| Formula | Space group | Case | Theory | Remark | Result | observed |
|---|---|---|---|---|---|---|
| Cu2AuGaSe4 | I-42m | (100)-plane biaxial strain: +1% | PET-OMat-S (machine-learned potential) | - | energy difference ΔE with respect to the unstrained lattice 0.595 meV atom⁻¹; average in-plane stress (tensile positive) 0.389 GPa | - |
| C16H30Si2 | P-1 | under 2 GPa pressure | PBEsol | doubtful | electron band mass 3.56 m_0 | - |
| Li12As2BiP | Imm2 | under uniaxial strain of -1.2% in the [010] direction | r²SCAN | - | electron band mass 0.29 m_0 | - |
| Al3N2As | Cmc21 | +2.25% biaxial strain in the (001) plane, other dimensions held | r²SCAN | doubtful | directionally averaged hole effective mass (harmonic mean) 1.036 m_0 | - |
| FeSb2O6 | P42/mnm | - | TM | - | D(E) averaged from about 0.4 eV below to about 0.4 eV above E_F 0.147 states/eV per atom; spin polarisation of the electronic states near the Fermi level -83.41 %; maximum site-projected spin moment 3.657 μB | - |
| TiCo2Sn | P4/mmm | -0.5% biaxial strain in the (001) plane | r²SCAN | - | total magnetic moment per atom 0.5 μB/atom | unstrained TiCo2Sn (full Heusler, Fm-3m): saturation moment per atom = 0.49 μB |
| Ta6FeSb2 | P-62m | - | HSE06 | - | bulk modulus B_0 202 GPa | - |
| ScV2Ga4 | I4/mmm | - | WC | - | D(E) averaged from about 0.2 eV below to about 0.2 eV above E_F 0.533 states/eV per atom | - |
| Zn2V3MnO8 | R-3m | (0001)-plane biaxial strain: +0.75% | BEEF-vdW | - | D(E) averaged from about 0.4 eV below to about 0.4 eV above E_F 0.558 states/eV per atom; spin polarisation of the electronic states near the Fermi level 89.45 %; maximum site-projected spin moment 3.894 μB | - |
| H4MnO2F2 | C2/m | - | rev-vdW-DF2 | - | theoretical E_g 2.0 eV | - |
| Zr2OsCo | R-3m | - | PBEsol | not the ground state | V/N 16 Å³/atom | - |
| RuNi2Al3 | P-3m1 | - | r2SCAN+rVV10 | - | V/N 12 Å³/atom | - |